First-principles data

We ran r2SCAN on Nb2Cr3Ni7P11S2 [P3m1, no. 156] and found that its volume per atom is 13.7 Å3/atom. We ran r2SCAN, against HSE06's band edges on the H_i defect in RbGa3O5 [R-3c, no. 167] and found that its formation energy of H_i⁺ at the VBM relative to H2 gas is -2.24 eV. We ran HSE06 on InAl2As3 [Cmc21, no. 36] (carriers: holes) and found that its smallest principal hole effective mass (HSE06) is 0.46 mₑ, its largest principal hole effective mass (HSE06) is 1.08 mₑ, its assured HSE06 hole DOS effective mass is 0.49 mₑ, its valence-band N_v*K* at the HSE06 level is 0.8, its assured hole Fermi surface complexity factor (HSE06) is 0.8 and its minimum vertical separation between the two highest valence bands near the VBM (HSE06) is 0.07 eV. When a (010) slab of Na3Ba4AgTe3SeF4 [Cm, no. 8] is calculated with r2SCAN+rVV10, the surface energy per unit area is 0.76 J/m^2. When K7SmIrTa7O24 [P1, no. 1] is calculated with r2SCANh (remark: 4f levels left out), the theoretical band gap is 1.99 eV. We ran r2SCAN on MgZr3N [Pm-3m, no. 221] and found that its volume per atom is 18.4 Å3/atom. We ran r2SCAN+U on Mo7Si15BAsO48 [P1, no. 1] and found that its energy above the convex hull of competing phases is 96 meV/atom. When a (001) slab of TiTaN2 [P4/mmm, no. 123] is calculated with r2SCAN, the surface energy per unit area is 1.48 J/m^2.